Simulation summary

| Crystal | Symmetry | Method | Result |
|---|---|---|---|
| FeIr3 | Pm-3m | DFT-r2SCAN | enthalpy of formation -0.08 eV atom⁻¹ |
| Mg2Pd5Al | Pbam | DFT-r2SCAN | atomic volume 14.9 A^3/atom |